(100)-oriented HfAgGe2 surface [P4/nmm, No. 129], 9.6 Å thick film | r2SCAN | mean nearest-neighbour distance: 2.697 Å | height difference between the highest and lowest nuclei in the film: 8.113 Å | shortest interatomic contact: 2.625 Å
Sc2Ni4GaGe3 [P-4m2, No. 115], Cd incorporated on the Ga sublattice (Cd(Ga)), 1 out of 4 | PBEsol | energy of substitution: 1.42 eV
Sc3BiTe2 [Immm], (001) surface, 18.6 Å film | vdW-DF3-opt2 | calculated bandgap: 0.00 eV
CoPt8 [I4/mmm, No. 139] | CHGNet 0.3.0 (machine-learned potential) | cell volume per atom: 15.3 Å³/atom
VRuFePt [Pmmm, No. 47], neutral vanadium-on-Fe antisite, pure-element reservoirs, 32-atom supercell | PBEsol (remark: doubtful) | E_f: -0.33 eV
Ba3Fe2O5Br2 [I213, No. 199], F incorporated on the O sublattice (F(O)) (4-fold site), 1 out of 10 | PBEsol (remark: not the ground state) | total magnetic moment per cell: 19 Bohr magnetons | maximum spin magnetic moment on a single atom: 3.524 Bohr magnetons
Ti4Nb2Mo [P-1, No. 2] | PBEsol (remark: without LO-TO splitting) | highest optical phonon frequency at Γ: 237 cm-1
Sr5N2S2 [C2/m, No. 12] | r2SCAN | harmonic average of the effective mass of holes over crystal directions: 2.308 m₀ | polycrystalline shear modulus in the Voigt-Reuss-Hill approximation: 26.36 GPa | Hill-averaged Young's modulus: 67.73 GPa | Poisson's ratio (Voigt–Reuss–Hill average): 0.285 | longitudinal wave velocity of the polycrystalline aggregate: 4.760 km s⁻¹ | transverse sound velocity v_t of the polycrystalline aggregate: 2.611 km s⁻¹